{"formula": "the reaction Ni(Me-amd)* → Ni* + Me-amd* on Si-terminated NiSi2(111)", "case": "Me-amd: N,N'-dimethylacetamidinate", "xc": "harmonic transition-state theory on rev-vdW-DF2", "remark": "this method missed its lab check on barriers; a much lower path may exist", "log10(kf/s⁻¹) at 200 °C": -0.4, "log10(kf/s⁻¹) at 300 °C": 1.9, "log10(kf/s⁻¹) at 400 °C": 3.6, "log₁₀(k_−1/s⁻¹), reverse step, per site with θ = 1 for each reacting adsorbate, T = 300 °C": 5.9}
{"formula": "gas-phase reaction Ru(C2H5)Cp(CO) + SiH3OH → RuH(OSiH3)(C2H5)Cp(CO)", "case": "second reactant: a molecular model of a lone silanol, in its smallest model; surface modeled: silica", "xc": "transition-state theory with Eckart tunneling on r²SCAN-D4//ωB97X-D3(BJ)", "remark": "not checked against measurements", "log10 k at 100 °C (high-pressure limit, k in cm³ molecule⁻¹ s⁻¹)": -23.2, "log10 k at 200 °C (high-pressure limit, k in cm³ molecule⁻¹ s⁻¹)": -21.6, "log10 k at 300 °C (high-pressure limit, k in cm³ molecule⁻¹ s⁻¹)": -20.4, "log10 k at 400 °C (high-pressure limit, k in cm³ molecule⁻¹ s⁻¹)": -19.6}
{"formula": "wurtzite Al0.67Sc0.33N with Y on 16.7% of the cation sites", "case": "(0001) film at +3% biaxial strain, one quasi-random Al24Sc16Y8N48 cell", "xc": "LDA", "remark": "not checked against measurements; functionals disagree widely", "static dielectric tensor component ε11 = ε22 at constant strain (3 ∥ c)": 11.80, "clamped static relative permittivity along the c axis": 34.88}
{"formula": "amorphous oxide with a metal composition of In:Ga:Zn = 2:2:1", "case": "Ga atom (bonded to 4 O at 1.83 to 1.93 Å), defect-free, melt-quenched sample 8", "xc": "LAK on r²SCAN geometries", "remark": "such values missed their lab check; a learned potential made the glass", "⁷¹Ga NMR quadrupolar coupling parameter C_Q [MHz]": 12.2}
{"formula": "hydrogen interstitial close to the amorphous ZrO2/amorphous Al2O3 interface", "case": "2.8 Å from interface 1 in a-ZrO2, bonded to 1 O for q = +1 and to 2 Zr for q = -1", "xc": "HISS", "remark": "one site in one model; its depth differs with its charge; the same calculation in HSE06 missed its lab check", "(+1/-1) charge transition level above the a-ZrO2 VBM [eV]": 4.55}
{"formula": "monoclinic hafnia", "case": "Ir_Hf center, total magnetic moment 1 μB for q = 0 and 0 μB for q = -1", "xc": "HSE06 + one-dimensional multiphonon theory", "remark": "the host also self-traps holes; from an extrapolated curve; other routes probably dominate; such values missed their lab check badly, and real capture can be far faster", "direct NMP hole capture cross section, 300 K, charge state -1 [cm²]": 6.2e-24, "direct NMP hole capture cross section, 150 K, charge state -1 [cm²]": 1.4e-24, "direct NMP hole capture cross section, 450 K, charge state -1 [cm²]": 5.2e-23, "hole capture coefficient Cp at room temperature by direct multiphonon capture, initial charge state -1 [cm³/s]": 4.1e-17, "thermal activation energy of σp near 300 K, hole capture by the defect in charge state -1 [eV]": 0.11}
{"formula": "atomic H adsorbed on amorphous Si2N2O with 1.7 NH2, 3.4 OH and 3.4 NH per nm²", "case": "coverage 0.85 per nm²", "xc": "r²SCAN+rVV10", "remark": "one small patch, and a learned potential made the glass; the surface is metastable, as it has a lower form", "energy cost of deforming the surface to its adsorbed geometry [eV]": 0.01, "E_int between the deformed adsorbate and surface [eV]": -0.18, "non-local van der Waals contribution to the adsorption energy [eV]": -0.05, "ZPE change on adsorption [eV]": 0.05, "harmonic wavenumber of the highest-frequency adsorbate mode [cm^-1]": 399}
{"formula": "zinc-blende AlP", "sg": "F-43m", "case": "interstitial Ru, with the pure elements as reservoirs", "xc": "rev-vdW-DF2 with HSE06 band edges", "remark": "a lower state may be missing; not checked against measurements", "ΔHf (EF = E_VBM + Eg/2) [eV]": 2.26, "stable charge state q at midgap EF [e]": 1}
{"formula": "wurtzite GaN with Y on 33.3% of the cation sites", "case": "(0001) film at -3% biaxial strain, one quasi-random Ga32Y16N48 cell", "xc": "r2SCAN", "remark": "not checked against measurements", "c-axis longitudinal speed of sound under open-circuit conditions [km s⁻¹]": 6.84}
{"formula": "the aqueous cleavage of the Si-O bond of Si(OCH3)2(CH2OC(O)(C(CH3)(=CH2)))-OCH3 by OH⁻", "case": "3 further explicit waters, etchant at 1 mol/L, associative path", "xc": "LC-ωPBE-D3(BJ)/SMD//B3LYP-D4", "remark": "this method missed its lab check", "largest free energy barrier at 25 °C measured from the reactants or any preceding minimum [kJ mol⁻¹]": 63.1, "log10(k_Eyring/s⁻¹) per bond at 25 °C with 1 mol/L etchant": 1.7}
{"formula": "gaseous SiH3(NHMe)", "case": "name: (methylamino)silane", "xc": "PBE0-D3(BJ)//ωB97X-D3(BJ)", "remark": "not checked against measurements", "IP_vert [eV]": 8.95, "adiabatic IE [eV]": 8.48}
{"formula": "CH2C(O)O(ads) → CHC(O)O(ads) + H(ads) on the Rh(111) surface", "xc": "r²SCAN+rVV10//rev-vdW-DF2", "remark": "the same calculation in rev-vdW-DF2 missed its lab check; the slab's lower magnetic state isn't used", "activation barrier relative to the adsorbed reactant [eV]": 0.92}